Within rev-vdW-DF2, the band of the Si-O stretch of O bonded to Mo and Si (one mode per cell) at the reacting site after the step MoO2Cl2 → MoO2Cl* + Cl* on Si(100)-p(2×2) (clean, buckled dimers) (1.2 nm² supercell) (remark: the product may have lower forms) is found to have a mean length of the stretching bonds of 1.698 Å. The band of the O-H stretch of weakly hydrogen-bonded OH bonded to Si (the lower in wavenumber of 2 such; one mode per cell) at the reacting site before the step O-H* + Ru(EtCp)(dmpd) → O-Ru(dmpd)* + EtCpH (dmpd = 2,4-dimethylpentadienyl) on α-cristobalite SiO2(101) surface with 4.9 single silanol groups per nm² (1.6 nm² supercell) was studied in r²SCAN+rVV10, where its mean length of the stretching bonds equals 0.968 Å, its Cartesian force constant between the bond's two atoms (along the bond) equals 47.1 eV/Å² and its hydrogen-bond length from H to O equals 2.30 Å. Within r²SCAN+rVV10, the band of the symmetric Cu-O stretch of O bonded to three Cu (mixed with the antisymmetric Ru-O stretch of O bonded to three Cu and Ru; one mode per cell) at the reacting site after the step RuO4 → RuO3* + O* on Cu(111) with no preadsorbed species (0.9 nm² supercell) (remark: the product may have lower forms) is found to have a mean length of the stretching bonds of 1.867 Å, a Cartesian force constant between the bond's two atoms (along the bond) of 9.5 eV/Å² and a share of the named motion in the band of 70 %. Within r²SCAN+rVV10, the band of the Si-N stretch of NH2 bonded to Si (mixed with the motion of the slab's own bonds; 5 modes per cell) at the reacting site before the step Ru(dmbd)(CO)3 → Ru(dmbd)(CO)2* + CO (dmbd = 2,3-dimethylbutadiene) on β-Si3N4(0001) with 6.0 NH2/nm² and 6.0 NH/nm² (1.5 nm² supercell) is found to have a mean length of the stretching bonds of 1.728 Å and a Cartesian force constant between the bond's two atoms (along the bond) of 20.2 eV/Å². Within r²SCAN+rVV10, the band of the Hf-O stretch of O bonded to Hf and three In (mixed with the symmetric In-O stretch of O bonded to Hf and three In; one mode per cell) at the reacting site after the step O-H* + HfCl4 → O-HfCl3* + HCl on bixbyite In2O3(111) hydroxylated to 3.4 bridging OH groups per nm² (1.8 nm² supercell) (remark: the product may have lower forms) is found to have a mean length of the stretching bonds of 1.939 Å, a Cartesian force constant between the bond's two atoms (along the bond) of 19.2 eV/Å² and a share of the named motion in the band of 49 %. Within r²SCAN+rVV10, the band of the Ge-O stretch of O bonded to Ge and Mo (one mode per cell) at the reacting site after the step MoO2Cl* → MoO2* + Cl* (earlier: MoO2Cl2 dissociates at its bond to Cl) on bare Ge(100), with buckled dimers (p(2×2)) (1.3 nm² cell) (remark: the product may have lower forms) is found to have a mean length of the stretching bonds of 1.871 Å and a Cartesian force constant between the bond's two atoms (along the bond) of 10.2 eV/Å². The band of the Zr-F stretch of F bonded to two Zr (mixed with the antisymmetric Zr-F stretch of F bonded to three Zr; the higher in wavenumber of 2 such; 8 modes per cell) on fluorinated monoclinic ZrO2(-111), with 18.0 F per nm² (1.3 nm² cell) was studied in PBEsol, where its mean length of the stretching bonds equals 2.023 Å. Within r²SCAN+rVV10, the band of the C-H stretch of CH3 bonded to two Ru (the higher in wavenumber of 2 such; one mode per cell) at the reacting site after the step AlMe3 → AlMe2* + Me* on Ru(0001) with no preadsorbed species (1.0 nm² supercell) (remark: the product may have lower forms) is found to have a mean length of the stretching bonds of 1.098 Å and a Cartesian force constant between the bond's two atoms (along the bond) of 29.0 eV/Å². The band of the symmetric Ir-O stretch of O bonded to three Ir (one mode per cell) at the reacting site after the step RuO4 → RuO3* + O* on Ir(111) with no preadsorbed species (1.0 nm² supercell) was studied in r²SCAN+rVV10 (remark: the product may have lower forms), where its mean length of the stretching bonds equals 2.043 Å and its Cartesian force constant between the bond's two atoms (along the bond) equals 8.1 eV/Å². The band of the Ta-Cl stretch of Cl bonded to Hf and Ta (mixed with the Ta-Cl stretch of Cl bonded to Ta; one mode per cell) at the reacting site after the step O-H* + TaCl5 → O-TaCl4* + HCl on hydroxylated monoclinic HfO2(-111), with 2.3 terminal OH and 2.3 bridging OH per nm² (1.3 nm² cell) was studied in r²SCAN+rVV10 (remark: the product may have lower forms), where its mean length of the stretching bonds equals 2.438 Å and its Cartesian force constant between the bond's two atoms (along the bond) equals 6.5 eV/Å². The band of the O-H stretch of OH bonded to Al (one mode per cell) at the reacting site after the step O-AlMe(OiPr)* + H2O → O-Al(OH)(OiPr)* + CH4 (earlier: AlMe2(OiPr) monomer binds at O-H and loses Me as CH4) on OH-terminated amorphous InGaZnO4 (6.9 OH nm⁻²) (1.2 nm² supercell) was studied in PBEsol (remark: one small patch, and a learned potential made the glass; the product may have lower forms), where its mean length of the stretching bonds equals 0.966 Å.